orthorhombic SrMnSnSb (Cmcm, no. 63) | GGA-PBEsol | Poisson's ratio (Hill average) 0.349 | longitudinal speed of sound in a polycrystal 3.518 km/s | transverse speed of sound in a polycrystal 1.692 km/s | elastic Debye temperature 191.4 K
orthorhombic Co₂RhNi₃Cd₆ (Immm, no. 71) | r²SCAN | density 9.678 g/cm³ | mean distance to the nearest neighbour 2.693 Å | lattice constant a 4.430 Å | lattice constant b 6.239 Å | lattice constant c 13.30 Å | mean distance from the Cd site to its 14 nearest neighbours 2.890 Å